{"formula": "CuAl2", "sg": "I4/mcm", "case": "free-standing 1.12 nm thick (101) film, 18 atomic layers, both faces Al-terminated and cut 0.34 Å above the next Cu layer, with 4.3 H atoms/nm² adsorbed in an ordered layer on the top face, 300 K, current along [1-1-1]", "xc": "RPBE on rescaled r²SCAN geometries", "remark": "not checked against measurements", "ballistic conductance per width [G₀/nm]": 7.20, "ballistic conductance per cross-sectional area [×10¹⁵ S/m²]": 0.487, "ratio to the bulk's ballistic conductance per area": 0.501, "ratio to the bulk's conductivity (at the same constant relaxation time)": 0.298}
{"formula": "wurtzite gallium mononitride", "case": "indium substitutional on gallium neighboring a lithium substitutional on gallium, charge -2, Cs symmetry, local vibrational mode: the highest of 9, mostly of atoms other than the defect's Li", "xc": "HSE06 at r²SCAN's lattice", "remark": "may lie within the host's longitudinal optical band", "harmonic wavenumber [cm-1]": 775}
{"formula": "V_O near the interfaces of SiO2 on polar-terminated Al0.25Ga0.75N", "case": "5.9 Å into the amorphous SiO2 from interface 1, the metal face, (0001), of Al0.25Ga0.75N against SiO2, total charge 0, reaction: among the atoms of Si-Si + a free H atom, a step that forms Si-H", "xc": "r²SCAN+rVV10", "remark": "one path at one site in one model; a more direct path may be much lower; a doubtful saddle; no saddle lies above both ends; not checked against measurements", "reverse barrier [eV]": 3.07}
{"formula": "In-Ga-Zn oxide (amorphous, 1:1:2 metal atomic ratio)", "case": "O atom (neighbours Zn at 1.95 Å (which has 4 O), In at 2.12 Å (6 O), In at 2.14 Å (5 O), In at 2.29 Å (6 O)), defect-free, quenched sample 7, 1 eV broadening, energy scale calibrated to ZnO's measured peak", "xc": "r²SCAN with a full core hole", "remark": "such values missed their lab check; a learned potential made the glass", "onset of the O K-edge absorption (where the cross-section reaches 0.25 Mb) [eV]": 531.51, "centroid of the O K-edge absorption (over 528 to 548 eV) [eV]": 538.53, "peak energy of the O K-edge absorption (1st of 3 peaks) [eV]": 533.1, "peak energy of the O K-edge absorption (2nd of 3 peaks) [eV]": 536.3, "peak energy of the O K-edge absorption (3rd of 3 peaks) [eV]": 540.6}
{"formula": "the reaction Ti(CH3CH(CH3)O)4* → Ti(CH3CH(CH3)O)3(CH3C(CH3)O)* + H* on Si-terminated C54-TiSi2(111) precovered with 2.8 CH3CH(CH3)O per nm²", "case": "1.82 nm² cell", "xc": "harmonic transition-state theory on optB88-vdW//rev-vdW-DF2", "remark": "the same calculation in rev-vdW-DF2 missed its lab check on clean surfaces' barriers; the surface itself rearranges; the search may have missed a lower arrangement of the layer; may be too fast, as any rise to the separated fragments isn't counted", "log10 of the forward rate constant in s⁻¹ (200 °C)": -3.8, "log10 of the forward rate constant in s⁻¹ (300 °C)": -1.0, "log10 of the forward rate constant in s⁻¹ (400 °C)": 0.9, "log10 of the reaction probability per collision from the gas (300 °C, if the layer doesn't block it)": -8.7}
{"formula": "the reaction SiHI2* → SiHI* + I* on Si-terminated TiSi(210) (axes b < c < a)", "xc": "harmonic transition-state theory on rev-vdW-DF2", "remark": "this method missed its lab check on barriers; no saddle, as the path falls straight to the products", "log10 of the backward rate constant in s⁻¹ (300 °C, per site at unit coverages)": 11.4}
{"formula": "monolayer MoSe2 on a polar monolayer of α-In2Se3-type Ga2Se3", "case": "2×2 on √3×√3 cells, rotated by 30°, the polar layer strained to fit, the polar layer's dipole towards MoSe2, which lies on its fourfold side", "xc": "rev-vdW-DF2", "remark": "not checked against measurements; sensitive to the choice of valence shells", "interlayer binding energy [meV/Å²]": 15.49, "interlayer spacing between the facing atomic planes [Å]": 3.470}
{"formula": "Si(100)-(2×1), with one Br on each dimer atom", "case": "one impact of a neutral 75 eV Ar atom, incident along the normal, aimed at a point 0.1 Å from the highest Si atom, on a line that passes 0.77 Å from Br 2.1 Å above the top and 0.10 Å from Si at the top, slab at 0 K, depths below the host's highest atom, negative above it", "xc": "r²SCAN molecular dynamics", "remark": "one trajectory, not a mean", "depth of the projectile (at 0.7 fs) [Å]": -5.87, "depth of the projectile (at 4.1 fs) [Å]": -5.22, "depth of the projectile (at 7.5 fs) [Å]": -4.57, "depth of the projectile (at 11 fs) [Å]": -3.92, "depth of the projectile (at 14.7 fs) [Å]": -3.28, "depth of the projectile (at 17.4 fs) [Å]": -2.93}
{"formula": "H2 adsorbed on CH2CHCH2-precovered Ru(0001) with 2.9 CH2CHCH2 per nm²", "case": "1.02 nm² cell", "xc": "optB88-vdW//rev-vdW-DF2", "remark": "the same calculation in rev-vdW-DF2 missed its lab check on clean surfaces; it may split as it lands", "change in adsorption energy from the clean surface (positive if weaker) [eV]": 0.10}
{"formula": "adsorbate-free Ta(110)", "case": "C atom (bonded to H, 2 C and O) of intact adsorbed iPrOH, coverage 0.81 per nm²", "xc": "RPBE ΔSCF on r²SCAN+rVV10 geometries", "remark": "not checked against measurements; at best metastable, as a reacted form is lower", "core-level C 1s binding-energy shift (relative to C bonded to H, O and 2 C in gaseous iPrOH, after adding the adsorbate-free surface's work function) [eV]": -0.93}
{"formula": "amorphous phase of InGaZnO4", "case": "one Ne atom, at one cell's bottleneck, in a ring of 2 Ga, 3 In, 1 Zn and 6 O atoms, centred 1.75 Å from the nearest atom of the undisturbed glass, closest contact Ne to O 2.27 Å", "xc": "r²SCAN on r²SCAN+rVV10 geometries", "remark": "not checked against measurements; a learned potential made the glass; bonds of the glass change; a lower path may be missing", "barrier to permeation (highest point of the easiest path through the glass, relative to the free gas) [eV]": 2.64, "barrier to diffusion (highest point of the easiest path through the glass, relative to the lowest site) [eV]": 1.91}
{"formula": "ordered Hf0.5Zr0.5O2", "sg": "Pc", "case": "platinum substitutional on hafnium, polar orthorhombic phase, Hf and Zr in alternate (001) planes, charge +1, spin 1/2, about C1 symmetry, nucleus: O with 1 Pt at 2.03 Å, 2 Zr at 2.13 to 2.28 Å and 1 Hf at 2.47 Å, 3.16 Å from the atom with the most spin", "xc": "DD-PBE0 on HSE06 geometries", "isotropic ¹⁷O hyperfine coupling a [MHz]": -7.06, "axial ¹⁷O hyperfine coupling b (A∥ = a + 2b) [MHz]": -7.57, "quadrupole coupling eQVzz/h of ¹⁷O [MHz]": -6.46, "net spin on the atom (in its Voronoi cell) [electrons]": 0.042}
{"formula": "a single Ag adatom on α-cristobalite SiO2(101) with 2.4 OSiMe3 and 2.4 OH per nm²", "case": "unreacted with the surface", "xc": "r²SCAN+rVV10", "remark": "this method missed its lab check; an atom lies within the surface", "binding energy against the free atom (positive if bound) [eV]": 0.46}
{"formula": "perovskite CaTiO3 with 4 Bi for Ca and 4 Sc for Ti in 8 formula units", "case": "one quasi-random cell, stress-free, space group Cc, pseudocubic axes a ≤ b ≤ c", "xc": "DFT (LDA)", "remark": "not checked against measurements", "lattice constant a [Å]": 3.894, "lattice constant b [Å]": 3.894, "lattice constant c [Å]": 3.918, "volume per formula unit [Å³]": 59.41}
{"formula": "β-PbF2(111)", "case": "reaction PbI* + F* → Pb vacancy + PbFI(g) at a top Pb atom (originally bonded to 7 F), 1.35 nm² cell", "xc": "rev-vdW-DF2//r²SCAN+rVV10", "remark": "not checked against measurements; may include a rearrangement of the surface; the vacancy's form may be peculiar to r2SCAN+rVV10", "desorption energy of the etch product [eV]": 2.88}
{"formula": "rhombohedral indium(II) selenide", "case": "interstitial carbon atom", "xc": "r²SCAN+rVV10", "distance from the C atom to its nearest neighbour, Se (charge -1) [Å]": 1.87}